Tl4NpSe4 [C2/m, #12]
functional: r2SCAN+rVV10
volume magnetization μ0M: 0.13 T